Relaxed structures from a DFT study of the gas-phase oxidative addition RuCl2(CO)2 + SiH2Cl2 → RuH(SiHCl2)Cl2(CO)2

They can include metastable forms and fragments. Learned potentials proposed many of the starting structures.

A free molecule (2 C, 4 Cl, 2 H, 2 O, 1 Ru and 1 Si atoms, singlet), relaxed in ωB97X-D3(BJ):
12
pbc="F F F"
Ru 0.862 -0.434 -0.294
C 0.208 0.811 -1.583
O -0.113 1.53 -2.4
C -0.518 -1.705 -0.154
O -1.317 -2.5 -0.035
Cl 2.283 1.184 0.518
Cl 2.098 -2.024 0.812
Cl -0.512 0.363 2.812
Si -0.647 0.977 0.889
H -0.393 2.415 0.758
Cl -2.576 0.684 0.255
H 0.625 -1.301 -1.579

An intermediate (2 C, 4 Cl, 2 H, 2 O, 1 Ru and 1 Si atoms, singlet), relaxed in ωB97X-D3(BJ):
12
pbc="F F F"
Ru -0.446 -0.427 -0.111
C -0.739 -0.565 -1.962
O -0.952 -0.64 -3.07
C 0.966 -1.717 -0.099
O 1.795 -2.489 -0.083
Cl -2.154 1.213 0.007
Cl -1.937 -2.186 0.216
Cl -0.184 0.104 2.37
Si 0.533 1.468 0.971
H -0.016 2.815 1.056
H 0.587 0.848 -0.556
Cl 2.548 1.575 1.26

The reactants' complex (2 C, 4 Cl, 2 H, 2 O, 1 Ru and 1 Si atoms, singlet), relaxed in ωB97X-D3(BJ):
12
pbc="F F F"
Ru 1.136 -0.493 -0.22
C -0.098 -1.539 -1.029
O -0.887 -2.2 -1.521
C 2.286 -0.765 -1.667
O 2.983 -0.939 -2.545
Cl 2.2 -2.119 1.022
Cl 0.395 1.575 -1.013
Cl -0.235 -0.07 1.794
Si -1.595 1.437 1.206
H -2.265 1.001 -0.021
H -0.951 2.749 1.274
Cl -2.97 1.362 2.719
